Calculated properties

Task: estimate the LAK on r2SCAN geometries result for a Ga atom (bonded to 5 O; 3.54 Å from the defect) at interstitial H (charge -1; as H on metal; nearest metals Ga at 1.6 Å, Ga at 3.3 Å, Ga at 3.4 Å, Ga at 3.5 Å and Ga at 3.5 Å) in amorphous GaZnO_x (Ga/Zn = 2/1) (remark: such values missed their lab check; a learned potential made the glass; usually not the lowest form at this charge).
Answer: ⁷¹Ga NMR quadrupolar coupling parameter C_Q -17.6 MHz

Task: estimate the CCSD(T)//ωB97X-D3(BJ) result for the gas-phase ion-pair formation e⁻ + BMe2(OCH2CF3) → BMe(OCH2CF3)⁺ + CH3⁻ + e⁻ (remark: not checked against measurements).
Answer: 0 K thermochemical limit for the reaction 10.51 eV

Task: estimate the PBEsol on r2SCAN geometries result for interstitial Pt (Ptᵢ) diffusion in cubic HfC (hafnium carbide) (space group Fm-3m, #225) (remark: not checked against measurements).
Answer: activation energy for migration in three dimensions 2.79 eV, solution energy at the highest saddle point, relative to bulk Pt 9.69 eV, relative energy of the true interstitial configuration, referenced to the most stable configuration with the atom on a host site 2.36 eV and activation energy for migration as a true interstitial, with no stop on a host atom's site 0.45 eV

Task: estimate the r²SCAN result for vacancy-assisted Be migration in orthorhombic NiSi (nickel monosilicide) (space group Pnma, #62) (substitutional on the Si site, paired with a Si vacancy, b < a < c setting) (remark: this method missed its lab check).
Answer: E_a for diffusion at constant c_v 1.04 eV

Task: estimate the DD-PBE0 on HSE06 geometries result for Cl replacing C next to a F interstitial defect in 4H-silicon carbide (4H polytype, charge +1, spin 1/2, on the hexagonal site of C, about C1 symmetry, nucleus: Si with 3 C at 1.83 to 1.84 Å, 1 Cl at 2.55 Å and 1 Si at 2.63 Å, with the most spin).
Answer: integrated spin magnetization in the atom's Voronoi volume 0.290 electrons

Task: estimate the HSE06 on r2SCAN geometries result for an O atom (bonded to 3 In at 2.05 to 2.11 Å) in amorphous InZnO_x (In/Zn = 5/1) (pristine, quenched model 7) (remark: such values missed their lab check; a learned potential made the glass).
Answer: C_Q (e²qQ/h) of ¹⁷O 5.90 MHz

Q: What does HSE06 give for adjacent substitutional iron (on the molybdenum site) and oxygen (on the sulfur site) in free-standing monolayer 2H-MoS₂ (remark: may be a broken-symmetry spin state; such sites, shapes and spins missed their lab check)?
A: The total spin magnetization for charge state +1 is 1 Bohr magnetons, the total spin magnetization for charge state 0 is 2 Bohr magnetons and the total spin magnetization for charge state -1 is 3 Bohr magnetons.

Q: What does GGA-PBEsol give for a single C adatom on Re(0001) (remark: the same calculation in r2SCAN+rVV10 missed its lab check on barriers)?
A: The lowest-barrier direction's hop activation energy is 0.462 eV.

Q: What does rev-vdW-DF2 give for atomic O on the Si-terminated MnP-type RhSi(011) surface (axes b < a < c, the most weakly bound atom of an adsorbed layer of 10.1 O atoms/nm² (8 per cell), with the others left on the surface, most stable site) (remark: the layer reconstructs the surface, and other reconstructions may be lower; metastable, as a structure with a displaced host atom lies over 1 eV lower)?
A: The lowest of the three vibrational frequencies of O (host atoms fixed) is 266 cm^-1, the O local vibrational mode (LVM) frequency, middle of three, host frozen is 392 cm^-1 and the frozen-host frequency of the hardest of the three vibrational modes of the oxygen atom is 747 cm^-1.

Task: estimate the DD-RSH-CAM result for a Co interstitial defect in cubic ordered AlSb₀.₇₅As₀.₂₅ (space group P-43m, #215) (alloy with an ordered atomic arrangement) (remark: a lower state may be missing; this method missed its lab check).
Answer: highest thermodynamically stable charge state 2 e and lower limit of the stable charge states 0.00 e

Task: estimate the one-shot HSE06 on r2SCAN+rVV10 orbitals and geometries result for a slab model of the orthorhombic Pca21 ZrO₂ (001) surface (free-standing, 6 cation layers) (polarization along c, per 27 Å² cell: 1 H₂O on each side, 1 H⁺ removed from the positive side and added to the negative side) (remark: not checked against measurements; rough, as the bare film leaves this phase).
Answer: H₂O adsorption energy per cell relative to the bare film (negative = favorable) -1.980 eV

Task: estimate the r2SCAN+rVV10 result for the band of the symmetric C-H stretch of CH3 bonded to N (mixed with the C-H stretch of CH3 bonded to N; the lower in wavenumber of 2 such; 4 modes per cell) at the reacting site after the step N-H* + Hf(NMe2)4 → N-Hf(NMe2)3* + HNMe2 on a-Si₃N₄ surface (4.3 NH₂ nm⁻², 4.3 NH nm⁻²) (cell area 1.2 nm²) (remark: not checked against measurements; one small patch, and a learned potential made the glass; the product may have lower forms).
Answer: IR band intensity per simulation cell (electric field along the surface normal) 160 km/mol

Q: What does ωB97X-D3(BJ) give for gaseous MnCp(CO)(CNMe)⁻ (doublet, anion of: carbonyl(cyclopentadienyl)(methyl isocyanide)manganese)?
A: The Hirshfeld ρ_s(CO ligand) is -0.17 and the Hirshfeld spin population on the methyl isocyanide ligand is -0.36.

Task: estimate the r²SCAN result for an O atom (bonded to 1 In, 1 Ga and 2 Zn; 2.87 Å from the defect) at interstitial H (charge -1; as a hydroxyl; nearest metals Zn at 2.4 Å, Ga at 2.4 Å, In at 2.6 Å, In at 2.8 Å and Zn at 3.0 Å) in amorphous indium gallium zinc oxide with an atomic ratio of In:Ga:Zn = 2:1:3 (remark: such values missed their lab check; a learned potential made the glass; metals trap two of the electrons, and in HSE06 such forms are almost never as stable as charge +1).
Answer: C_Q (e²qQ/h) of ¹⁷O -3.40 MHz and EFG asymmetry parameter η 0.42

Task: estimate the r2SCAN+rVV10 with HSE06 band edges result for Sn replacing Se in clausthalite (lead selenide) (best-case growth conditions for incorporation, μ_Sn = 0 eV and μ_Se = -1.33 eV with the elemental standard states as zero) (remark: a lower state may be missing; not checked against measurements).
Answer: ΔE_f(q = -1) with the Fermi energy at the VBM 2.04 eV, ΔE_f(q = -2) with the Fermi energy at the VBM 2.35 eV and E_form (E_F at midgap) 1.63 eV

Task: estimate the ωB97M-V/SMD//B3LYP-D4 result for the first intermediate in the aqueous oxidation of the Si-P bond of SiH2(OH)-PH2 (a cluster model of phosphorus-doped silicon) by H2O2 (3 further explicit waters, etchant at 1 mol/L, multistep oxidation; at this point: adduct).
Answer: IAO charge q(P) of the leaving atom -0.31 e

Q: What does ωB97M-V/SMD//B3LYP-D4 give for HF-induced Si–Si bond breaking in the water-solvated silicon model cluster SiH₃-SiH₃ (plus 6 explicit H2O, etchant conc. 1 M, proceeding associatively on a path other than the lowest found) (remark: this method missed its lab check; rough, as a constrained structure stands in for a saddle)?
A: The effective activation Gibbs energy at 25 °C (maximum rise above the lowest preceding minimum, reactants included) is 107.0 kJ mol⁻¹.

Q: What does ωB97M-V//r2SCAN+rVV10 give for the etch step *OH + *OH → *O + H2O(g) (H2O forming from OH and a neighbouring OH; once the site has reacted with 2 HF) on clean TiO₂-terminated (001) surface of tetragonal SrTiO₃ (1.21 nm² surface cell) (remark: not checked against measurements; a higher saddle may lie on the way; the initial surface may have a lower form)?
A: The overall barrier including desorption (largest rise from any state to a later one) is 1.38 eV.

Task: estimate the HSE06 on r2SCAN geometries result for the O atom (of those within 4 Å) whose 1s level changes most at an O vacancy holding one H (charge -1; with two electrons trapped on metals) in amorphous indium gallium zinc oxide with an atomic ratio of In:Ga:Zn = 3:1:2 (remark: such values missed their lab check; a learned potential made the glass; most sites may ionize in a larger cell; some sites aren't minima in HSE06; some sites include a lasting rearrangement of the glass; most sites are probably less stable than at charge +1).
Answer: mean abs(C_Q) of ¹⁷O bonded to 2 In and 1 Zn (3 sites) 5.12 MHz

Task: estimate the r²SCAN result for vacancy-assisted Si migration in cubic ZrC (zirconium carbide) (space group Fm-3m, #225) (replacing carbon, with a carbon-site vacancy as its partner) (remark: this method missed its lab check).
Answer: E_a for diffusion at constant c_v 2.53 eV

Q: What does DD-r2SCAN give for F replacing O next to Mg replacing Al in rhombohedral perovskite lanthanum aluminate (most favourable atomic arrangement for each defect charge) (remark: rough, as the host's stress is far from linear; not checked against measurements)?
A: The defect relaxation volume in charge state +1 at E_F = E_VBM is 7.4 Å3 and the V_rel (q = +1, E_F = CBM) is 6.0 Å3.

Task: estimate the r²SCAN result for C replacing O next to La replacing Hf in monoclinic hafnium oxide (space group P2₁/c, #14) (at the O site with 4 Hf neighbors (average distance 2.20 Å), spin moment 1 μB in the -2 charge state and 0 μB in the -3 charge state, with the -3 charge state in a metastable structure) (remark: the pair isn't bound at some charges; the host also self-traps holes; such values missed their lab check).
Answer: spectral width of the emission at T = 0 K (h⁺ capture, initial q = -3) 0.47 eV

Q: What does rev-vdW-DF2//r2SCAN+rVV10 give for the reaction Cu(SMe2)2* + Cl* → Cu vacancy + CuCl(SMe2)2(g) at a top Cu atom (originally bonded to 3 Cl) on (110)-oriented CuCl surface (1.60 nm² surface cell) (remark: not checked against measurements; the whole slab distorted, so it may not be the real surface)?
A: The desorption energy (E_des) of the etch product is 1.96 eV.

Q: What does r2SCAN ΔSCF on r2SCAN+rVV10 geometries give for an Al atom (bonded to 3 O, and to Cu of the surface) of intact adsorbed Al(OMe)3 on clean Cu(111) surface (coverage = 1.14/nm2) (remark: not checked against measurements)?
A: The core-level Al 2p3/2 binding-energy shift (relative to Al bonded to 3 O in gaseous Al(OMe)3, after adding the adsorbate-free surface's work function) is -2.47 eV, the initial-state part of the Al 2p3/2 shift (relative to Al bonded to 3 O in gaseous Al(OMe)3, after adding the adsorbate-free surface's work function) is 0.49 eV and the final-state (screening) part of the Al 2p3/2 shift (relative to Al bonded to 3 O in gaseous Al(OMe)3, after adding the adsorbate-free surface's work function) is -2.96 eV.

Task: estimate the r²SCAN result for an In atom (bonded to 5 O; 3.97 Å from the defect) at an O vacancy (charge +2; the missing O was bonded to 1 In and 2 Zn; nearest metals Zn at 2.0 Å, In at 2.2 Å, Zn at 2.4 Å, Ga at 2.7 Å and Ga at 2.7 Å) in amorphous InGaZnO₄ (remark: not checked against measurements; a learned potential made the glass; without the cell's charged background, about 0.2 eV higher per unit of positive charge; with the core hole its sign may differ).
Answer: initial-state In 1s binding energy relative to the average for indium in the defect-free film 0.23 eV and In 1s binding energy shift without final-state effects, relative to the same atom in the absence of the defect 0.15 eV

Q: What does r2SCAN with a full core hole give for an O atom (of a hydroxyl; neighbours Ga at 1.96 Å (which has 5 O), Ga at 2.09 Å (5 O), In at 2.19 Å (6 O); H at 0.989 Å; 0.99 Å from the defect) at interstitial H (charge +1; as a hydroxyl; nearest metals Ga at 2.6 Å, Ga at 2.6 Å, In at 2.7 Å, Zn at 2.8 Å and Ga at 2.8 Å) in amorphous In-Ga-Zn oxide (In:Ga:Zn = 2:3:1) (remark: such values missed their lab check; a learned potential made the glass; includes a lasting rearrangement of the glass)?
A: The O K-edge XANES onset shift (same atom, with defect minus without) is 2.11 eV and the shift of the intensity-weighted mean energy of the O K-edge absorption vs. the same atom with the defect absent is 1.34 eV.

Task: estimate the HISS result for an O vacancy near the interface of nitrided SiO2 on 4H-SiC(11-20) (interface 1, depth 3.4 Å into a-SiO₂, 2 silicon neighbors) (remark: one site in one model; a metastable level in HSE06; the same calculation in HSE06 missed its lab check).
Answer: (+2/+1) charge transition level above the VBM of 4H-SiC 0.53 eV

Q: What does r2SCAN+rVV10//rev-vdW-DF2 give for the Si₂H₆* → SiH₃SiH₂* + H* step on Co/Si-terminated CoSi(100) carrying 0.6 preadsorbed 1,4-diisopropyl-1,4-diazabutadiene (iPr-dad) ligands per nm² (1.56 nm² cell, iPr-dad: 1,4-diisopropyl-1,4-diazabutadiene) (remark: the same calculation in rev-vdW-DF2 missed its lab check on clean surfaces' barriers; the slab's lower magnetic state isn't used)?
A: The transition-state energy relative to the separately adsorbed products is 1.08 eV and the apparent activation energy relative to the gas-phase reactant is -2.47 eV.

Q: What does LAK on r2SCAN geometries give for GaAlAs₂ (P-4m2) with a substitutional Si concentration of 6.8×10²⁰/cm³ (3.12% of As lattice sites) (periodically doped ordered alloy, neutral impurities, r2SCAN cell parameters from before doping, excluding SOC) (remark: the same calculation in HSE06 missed its lab check)?
A: The optical bandgap increase with E_F lowered rigidly in the undoped host bands to give the same hole count is 0.220 eV, the optical effective mass of the undoped host at the same hole concentration in the rigid-band approximation is 0.498 mₑ and the unscreened plasma energy of the undoped host in the rigid-band approximation at the same hole concentration is 1.38 eV.

Task: estimate the LDA result for rutile-phase TiO₂ containing 1 Bi in place of Ti and 1 F in place of O per 16 formula units (minimum-energy configuration among those tried, full stress relaxation, space group 42, ideal-rutile a ≤ b, no domain walls, at 0 K, fixed strain) (remark: the same calculation in r2SCAN+rVV10 missed its lab check; the rutile cell can't hold a distortion that may lower it; a very soft mode makes the permittivity uncertain along one axis; functionals disagree on whether it's polar; the cell is polar, so this may be a frozen ferroelectric's response; undoped rutile TiO2 comes out much too soft).
Answer: average static dielectric constant 324, static relative permittivity along the a axis 151, static dielectric constant along b 151 and c-axis static dielectric constant 670

Task: estimate the vdW-DF2 result for the NH₂ adsorption complex on clean Au(111) (non-dissociative adsorption, θ = 0.86 nm⁻²) (remark: the same calculation in r2SCAN+rVV10 missed its lab check; may include a relaxation of the slab itself; the real surface's reconstruction is left out).
Answer: adsorption energy, negative when adsorption is favourable -1.71 eV

Task: estimate the HSE06 result for Zn replacing Pb in orthorhombic lead zirconate (lattice site 4g, 4 bonds to O averaging 2.50 Å) (remark: the host's gap is unsure).
Answer: (+2/0) CTL above the VBM 0.43 eV, (+2/0) CTL below the CBM 3.50 eV, (0/−2) CTL above the VBM 3.20 eV and (0/−2) CTL below the CBM 0.72 eV